{"formula": "4H-SiC", "sg": "P63mc", "case": "B on C's site next to N on C's site, in its lowest form at each charge", "xc": "hybrid DFT (HSE06)", "remark": "not checked against measurements", "algebraically smallest eigenvalue of Pij, the elastic dipole tensor, in the 0 charge state (positive if the crystal expands) [eV]": 2.5, "second-largest principal component of the elastic dipole tensor for charge state 0 (positive if the defect expands the lattice) [eV]": 3.2, "highest principal component of the elastic dipole tensor, P_max (charge state 0, positive for expansion of the host) [eV]": 3.6}
{"formula": "hexagonal La2O3", "case": "Al-H pair (Al_La–H_i), in its lowest form at each charge", "xc": "DFT (r2SCAN)", "remark": "not checked against measurements", "P_min (q = -1, EF at VBM), lowest principal value of the elastic dipole tensor Pij (P > 0 for expansion) [eV]": -7.0, "middle of the three eigenvalues of the elastic dipole P, charge state q = -1, Fermi level pinned at the VBM, P > 0 for expansion [eV]": -4.9, "highest principal component of the elastic dipole tensor, P_max (charge state -1, Fermi level at the valence band maximum, positive for expansion of the host) [eV]": 0.9}
{"formula": "β-Si3N4", "sg": "P63/m", "case": "Pt on Si's site, in its lowest form at each charge", "xc": "hybrid DFT (HSE06)", "remark": "not checked against measurements", "algebraically smallest eigenvalue of Pij, the elastic dipole tensor, in the 0 charge state (positive if the crystal expands) [eV]": -3.1, "second-largest principal component of the elastic dipole tensor for charge state 0 (positive if the defect expands the lattice) [eV]": 7.3, "highest principal component of the elastic dipole tensor, P_max (charge state 0, positive for expansion of the host) [eV]": 22.7}
{"formula": "w-AlN", "case": "Y-H pair (Y_Al–H_i), in its lowest form at each charge", "xc": "DD-r2SCAN", "remark": "not checked against measurements", "P_min (q = +1, EF at VBM), lowest principal value of the elastic dipole tensor Pij (P > 0 for expansion) [eV]": 17.6, "middle of the three eigenvalues of the elastic dipole P, charge state q = +1, Fermi level pinned at the VBM, P > 0 for expansion [eV]": 18.2, "highest principal component of the elastic dipole tensor, P_max (charge state +1, Fermi level at the valence band maximum, positive for expansion of the host) [eV]": 21.8}
{"formula": "baddeleyite-type HfO2", "case": "Cr incorporated on the Hf sublattice (CrHf), in its lowest form at each charge", "xc": "DD-r2SCAN", "remark": "the supercell may bias an open shell's anisotropy; not checked against measurements", "algebraically smallest eigenvalue of Pij, the elastic dipole tensor, in the 0 charge state (positive if the crystal expands) [eV]": -15.2, "second-largest principal component of the elastic dipole tensor for charge state 0 (positive if the defect expands the lattice) [eV]": -5.9, "highest principal component of the elastic dipole tensor, P_max (charge state 0, positive for expansion of the host) [eV]": 0.3}
{"formula": "C", "sg": "Fd-3m, cubic", "case": "Ge-O pair (GeC–OC), in its lowest form at each charge", "xc": "DD-r2SCAN", "P_min (q = -1, EF at VBM), lowest principal value of the elastic dipole tensor Pij (P > 0 for expansion) [eV]": 6.2, "middle of the three eigenvalues of the elastic dipole P, charge state q = -1, Fermi level pinned at the VBM, P > 0 for expansion [eV]": 49.3, "highest principal component of the elastic dipole tensor, P_max (charge state -1, Fermi level at the valence band maximum, positive for expansion of the host) [eV]": 68.2}
{"formula": "bixbyite In2O3", "case": "Pt incorporated on the In sublattice (PtIn), in its lowest form at each charge", "xc": "hybrid DFT (HSE06)", "remark": "not checked against measurements", "P_min (q = +1, EF at VBM), lowest principal value of the elastic dipole tensor Pij (P > 0 for expansion) [eV]": -6.3, "middle of the three eigenvalues of the elastic dipole P, charge state q = +1, Fermi level pinned at the VBM, P > 0 for expansion [eV]": -6.3, "highest principal component of the elastic dipole tensor, P_max (charge state +1, Fermi level at the valence band maximum, positive for expansion of the host) [eV]": -5.7}
{"formula": "rhombohedral LaAlO3", "sg": "R-3c", "case": "vacancy of O next to a vacancy of O, in its lowest form at each charge", "xc": "hybrid DFT (HSE06)", "remark": "rough, as the host's stress is far from linear; not checked against measurements", "algebraically smallest eigenvalue of Pij, the elastic dipole tensor, in the 0 charge state (positive if the crystal expands) [eV]": -4.9, "second-largest principal component of the elastic dipole tensor for charge state 0 (positive if the defect expands the lattice) [eV]": -4.0, "highest principal component of the elastic dipole tensor, P_max (charge state 0, positive for expansion of the host) [eV]": 0.9}
{"formula": "hexagonal close-packed Ti", "case": "substitutional Ni impurity (NiTi)", "xc": "RPBE", "remark": "the same calculation in PBEsol missed its lab check", "lowest eigenvalue of the elastic dipole tensor (positive for lattice expansion) [eV]": -5.9, "middle principal value of the elastic dipole tensor Pij (positive = expands the crystal) [eV]": -5.1, "largest principal value of the elastic dipole tensor (positive for lattice expansion) [eV]": -5.1}
{"formula": "α-quartz GeO2", "case": "F incorporated on the O sublattice (FO), in its lowest form at each charge", "xc": "DFT (r2SCAN)", "remark": "not checked against measurements", "P_min (q = -1, EF at VBM), lowest principal value of the elastic dipole tensor Pij (P > 0 for expansion) [eV]": -4.6, "middle of the three eigenvalues of the elastic dipole P, charge state q = -1, Fermi level pinned at the VBM, P > 0 for expansion [eV]": 0.5, "highest principal component of the elastic dipole tensor, P_max (charge state -1, Fermi level at the valence band maximum, positive for expansion of the host) [eV]": 3.1}
{"formula": "ZnGaInO4", "sg": "P2/m, monoclinic", "case": "N-N pair (NO–NO), with its cations ordered, in its lowest form at each charge", "xc": "DFT (r2SCAN)", "remark": "the pair may not be bound; not checked against measurements", "P_min (q = -2, EF at VBM), lowest principal value of the elastic dipole tensor Pij (P > 0 for expansion) [eV]": -2.9, "middle of the three eigenvalues of the elastic dipole P, charge state q = -2, Fermi level pinned at the VBM, P > 0 for expansion [eV]": 5.5, "highest principal component of the elastic dipole tensor, P_max (charge state -2, Fermi level at the valence band maximum, positive for expansion of the host) [eV]": 5.6}
{"formula": "cubic Y2O3", "sg": "Ia-3, cubic", "case": "H-O pair (H_i–O_i), in its lowest form at each charge", "xc": "DD-r2SCAN", "remark": "not checked against measurements", "P_min (q = -1, EF at VBM), lowest principal value of the elastic dipole tensor Pij (P > 0 for expansion) [eV]": 5.2, "middle of the three eigenvalues of the elastic dipole P, charge state q = -1, Fermi level pinned at the VBM, P > 0 for expansion [eV]": 7.0, "highest principal component of the elastic dipole tensor, P_max (charge state -1, Fermi level at the valence band maximum, positive for expansion of the host) [eV]": 14.8}
{"formula": "ZrHfO4", "sg": "Pc, monoclinic", "case": "Cu incorporated on the Hf sublattice (CuHf), an ordered alloy, in its lowest form at each charge", "xc": "DD-r2SCAN", "remark": "the supercell may bias an open shell's anisotropy; not checked against measurements", "P_min (q = -1, EF at VBM), lowest principal value of the elastic dipole tensor Pij (P > 0 for expansion) [eV]": -6.0, "middle of the three eigenvalues of the elastic dipole P, charge state q = -1, Fermi level pinned at the VBM, P > 0 for expansion [eV]": -3.2, "highest principal component of the elastic dipole tensor, P_max (charge state -1, Fermi level at the valence band maximum, positive for expansion of the host) [eV]": 2.7}
{"formula": "Cu2O", "sg": "Pn-3m, cubic", "case": "Cl incorporated on the O sublattice (ClO), in its lowest form at each charge", "xc": "DD-r2SCAN", "remark": "not checked against measurements", "P_min (q = +1, EF at VBM), lowest principal value of the elastic dipole tensor Pij (P > 0 for expansion) [eV]": 14.7, "middle of the three eigenvalues of the elastic dipole P, charge state q = +1, Fermi level pinned at the VBM, P > 0 for expansion [eV]": 14.8, "highest principal component of the elastic dipole tensor, P_max (charge state +1, Fermi level at the valence band maximum, positive for expansion of the host) [eV]": 14.8}
{"formula": "Ag", "sg": "Fm-3m, cubic", "case": "Si-vacancy complex (SiAg–VAg), in the lowest form on its migration path", "xc": "DFT (PBEsol)", "remark": "a rival form or path lies close; this method missed its lab check", "lowest eigenvalue of the elastic dipole tensor (positive for lattice expansion) [eV]": -7.0, "middle principal value of the elastic dipole tensor Pij (positive = expands the crystal) [eV]": -5.8, "largest principal value of the elastic dipole tensor (positive for lattice expansion) [eV]": -5.4}
{"formula": "MgO", "sg": "Fm-3m, cubic", "case": "Ti-vacancy pair (TiMg–VMg), in the lowest form on its migration path", "xc": "hybrid DFT (HSE06)", "remark": "not checked against measurements", "algebraically smallest eigenvalue of Pij, the elastic dipole tensor, in the 0 charge state (positive if the crystal expands) [eV]": -0.5, "second-largest principal component of the elastic dipole tensor for charge state 0 (positive if the defect expands the lattice) [eV]": 1.1, "highest principal component of the elastic dipole tensor, P_max (charge state 0, positive for expansion of the host) [eV]": 2.2}
{"formula": "wurtzite GaN", "case": "Mg-vacancy pair (MgGa–VN), in its lowest form at each charge", "xc": "DFT (r2SCAN)", "remark": "not checked against measurements", "P_min (q = +2, EF at VBM), lowest principal value of the elastic dipole tensor Pij (P > 0 for expansion) [eV]": 10.0, "middle of the three eigenvalues of the elastic dipole P, charge state q = +2, Fermi level pinned at the VBM, P > 0 for expansion [eV]": 16.6, "highest principal component of the elastic dipole tensor, P_max (charge state +2, Fermi level at the valence band maximum, positive for expansion of the host) [eV]": 18.7}
{"formula": "monoclinic ZrO2", "sg": "P2_1/c, monoclinic", "case": "Si-F pair (Si_Zr–F_i), in its lowest form at each charge", "xc": "DFT (r2SCAN)", "remark": "not checked against measurements", "P_min (q = -1, EF at VBM), lowest principal value of the elastic dipole tensor Pij (P > 0 for expansion) [eV]": 13.3, "middle of the three eigenvalues of the elastic dipole P, charge state q = -1, Fermi level pinned at the VBM, P > 0 for expansion [eV]": 19.9, "highest principal component of the elastic dipole tensor, P_max (charge state -1, Fermi level at the valence band maximum, positive for expansion of the host) [eV]": 20.2}
{"formula": "diamond cubic Si", "sg": "Fd-3m", "case": "Sn on Si's site next to interstitial N, in its lowest form at each charge", "xc": "hybrid DFT (HSE06)", "algebraically smallest eigenvalue of Pij, the elastic dipole tensor, in the 0 charge state (positive if the crystal expands) [eV]": -1.5, "second-largest principal component of the elastic dipole tensor for charge state 0 (positive if the defect expands the lattice) [eV]": 11.3, "highest principal component of the elastic dipole tensor, P_max (charge state 0, positive for expansion of the host) [eV]": 20.0}
{"formula": "corundum (Al2O3)", "case": "Sb incorporated on the Al sublattice (SbAl), in its lowest form at each charge", "xc": "DFT (r2SCAN)", "remark": "not checked against measurements", "P_min (q = +2, EF at VBM), lowest principal value of the elastic dipole tensor Pij (P > 0 for expansion) [eV]": 10.2, "middle of the three eigenvalues of the elastic dipole P, charge state q = +2, Fermi level pinned at the VBM, P > 0 for expansion [eV]": 10.2, "highest principal component of the elastic dipole tensor, P_max (charge state +2, Fermi level at the valence band maximum, positive for expansion of the host) [eV]": 25.4}
{"formula": "cubic InP", "sg": "F-43m, cubic", "case": "indium–phosphorus divacancy (VIn–VP), in its lowest form at each charge", "xc": "hybrid DFT (HSE06)", "P_min (q = -2, EF at VBM), lowest principal value of the elastic dipole tensor Pij (P > 0 for expansion) [eV]": -18.3, "middle of the three eigenvalues of the elastic dipole P, charge state q = -2, Fermi level pinned at the VBM, P > 0 for expansion [eV]": -10.4, "highest principal component of the elastic dipole tensor, P_max (charge state -2, Fermi level at the valence band maximum, positive for expansion of the host) [eV]": -9.9}
{"formula": "ε-CoSi", "case": "Sn incorporated on the Si sublattice (SnSi)", "xc": "DFT (r2SCAN)", "remark": "not checked against measurements", "lowest eigenvalue of the elastic dipole tensor (positive for lattice expansion) [eV]": 13.6, "middle principal value of the elastic dipole tensor Pij (positive = expands the crystal) [eV]": 13.6, "largest principal value of the elastic dipole tensor (positive for lattice expansion) [eV]": 18.4}
{"formula": "α-quartz SiO2", "sg": "P3221", "case": "Tc on Si's site, in its lowest form at each charge", "xc": "hybrid DFT (HSE06)", "remark": "the supercell may bias an open shell's anisotropy; not checked against measurements", "P_min (q = -1, EF at VBM), lowest principal value of the elastic dipole tensor Pij (P > 0 for expansion) [eV]": 0.3, "middle of the three eigenvalues of the elastic dipole P, charge state q = -1, Fermi level pinned at the VBM, P > 0 for expansion [eV]": 5.4, "highest principal component of the elastic dipole tensor, P_max (charge state -1, Fermi level at the valence band maximum, positive for expansion of the host) [eV]": 14.3}
{"formula": "C54-TiSi2", "case": "Si antisite on the Ti site (SiTi)", "xc": "DFT (PBEsol)", "remark": "not checked against measurements", "lowest eigenvalue of the elastic dipole tensor (positive for lattice expansion) [eV]": -3.5, "middle principal value of the elastic dipole tensor Pij (positive = expands the crystal) [eV]": -0.6, "largest principal value of the elastic dipole tensor (positive for lattice expansion) [eV]": 5.0}
{"formula": "zinc-blende SiGe", "sg": "F-43m, cubic", "case": "Cd incorporated on the Si sublattice (CdSi), an ordered alloy, in its lowest form at each charge", "xc": "hybrid DFT (HSE06)", "remark": "not checked against measurements", "P_min (q = -1, EF at VBM), lowest principal value of the elastic dipole tensor Pij (P > 0 for expansion) [eV]": 1.2, "middle of the three eigenvalues of the elastic dipole P, charge state q = -1, Fermi level pinned at the VBM, P > 0 for expansion [eV]": 8.7, "highest principal component of the elastic dipole tensor, P_max (charge state -1, Fermi level at the valence band maximum, positive for expansion of the host) [eV]": 8.7}
{"formula": "β-Ga2O3", "sg": "C2/m", "case": "F on O's site next to interstitial H, in its lowest form at each charge", "xc": "DD-r2SCAN", "remark": "not checked against measurements", "algebraically smallest eigenvalue of Pij, the elastic dipole tensor, in the 0 charge state (positive if the crystal expands) [eV]": 3.6, "second-largest principal component of the elastic dipole tensor for charge state 0 (positive if the defect expands the lattice) [eV]": 8.6, "highest principal component of the elastic dipole tensor, P_max (charge state 0, positive for expansion of the host) [eV]": 13.1}
{"formula": "MnP-type NiSi", "case": "He interstitial defect (He_i), in the lowest form on its migration path", "xc": "RPBE", "remark": "not checked against measurements", "lowest eigenvalue of the elastic dipole tensor (positive for lattice expansion) [eV]": 6.4, "middle principal value of the elastic dipole tensor Pij (positive = expands the crystal) [eV]": 8.2, "largest principal value of the elastic dipole tensor (positive for lattice expansion) [eV]": 8.3}
{"formula": "zinc-blende GaP", "case": "N-vacancy pair (NP–VP), in its lowest form at each charge", "xc": "hybrid DFT (HSE06)", "remark": "not checked against measurements", "P_min (q = -1, EF at VBM), lowest principal value of the elastic dipole tensor Pij (P > 0 for expansion) [eV]": -28.6, "middle of the three eigenvalues of the elastic dipole P, charge state q = -1, Fermi level pinned at the VBM, P > 0 for expansion [eV]": -27.2, "highest principal component of the elastic dipole tensor, P_max (charge state -1, Fermi level at the valence band maximum, positive for expansion of the host) [eV]": -11.8}
{"formula": "sinoite (Si2N2O)", "case": "Fe incorporated on the Si sublattice (FeSi), in its lowest form at each charge", "xc": "DFT (r2SCAN)", "remark": "the supercell may bias an open shell's anisotropy; not checked against measurements", "P_min (q = -2, EF at VBM), lowest principal value of the elastic dipole tensor Pij (P > 0 for expansion) [eV]": 8.9, "middle of the three eigenvalues of the elastic dipole P, charge state q = -2, Fermi level pinned at the VBM, P > 0 for expansion [eV]": 15.0, "highest principal component of the elastic dipole tensor, P_max (charge state -2, Fermi level at the valence band maximum, positive for expansion of the host) [eV]": 18.8}
{"formula": "fcc Ir", "case": "Zn-vacancy complex (ZnIr–VIr), in the lowest form on its migration path", "xc": "DFT (PBEsol)", "remark": "this method missed its lab check", "lowest eigenvalue of the elastic dipole tensor (positive for lattice expansion) [eV]": -13.6, "middle principal value of the elastic dipole tensor Pij (positive = expands the crystal) [eV]": -13.6, "largest principal value of the elastic dipole tensor (positive for lattice expansion) [eV]": -12.0}